DFT results

1. AlSeCl (space group Pnma): r²SCAN+rVV10 total magnetic moment per atom 0.0 μB/atom
2. NiAs-type VP (space group P63/mmc): r²SCAN+rVV10 mass per unit volume 4.91 g/cm³, ΔE vs. competing phases -59 meV/atom, E_coh per atom 5.17 eV/atom, Fermi-level density of states 0.38 per eV per atom; vs experimental value: density 5 g/cm³ (specific gravity)
3. BiCa (space group P6_3/mmc), treated as non-magnetic: r²SCAN formation enthalpy -0.9 eV/atom
4. RhScTe (space group F-43m): r²SCAN+rVV10 calculated energy gap 0.9 eV
5. Li2VO4H (space group Pmn2_1): G₀W₀@r²SCAN minimum direct band gap Eg (G0W0 on r2SCAN) 6.98 eV, difference between the direct and fundamental band gaps (G0W0 from r2SCAN) 0.22 eV
6. LuNa3F6 (space group Ia-3): r²SCAN total magnetic moment per atom 0.0 μB/atom
7. Be4CuV (space group P-3m1): DFT-LDA mass per unit volume 4.71 g/cm³, Fermi-level density of states 0.54 per eV per atom
8. Ag4SeS (space group Amm2): HSE average volume per atom 23 Å³/atom